Compound; Space group; Theory; Remark; Excess enthalpy over a mechanical mixture of R-3m LaCuO2 and R-3m YCuO2 [meV per atom]
La2YCu3O6; C2/m; N12; doubtful: it includes the strain energy of another functional's geometry; 8.677